First-principles data

Task: estimate the GGA-PBEsol result for the band of the scissor of CH2 bonded to C and N (mixed with the antisymmetric deformation of CH3 bonded to C; antisymmetric deformation of CH3 bonded to N; one mode per cell) at the reacting site before the step (O)2Hf(NEtMe)2* + H2O → (O)2Hf(NEtMe)(OH)* + HNEtMe (earlier: Hf(NEtMe)4 binds at O-H and loses NEtMe as HNEtMe, then the grafted group loses NEtMe as HNEtMe to another O-H) on a-SiO2 with 4.1 surface OH sites per nm² (1.5 nm² per periodic cell) (remark: such values missed their lab check in r2SCAN+rVV10; one small patch, and a learned potential made the glass).
Answer: harmonic wavenumber 1440 cm-1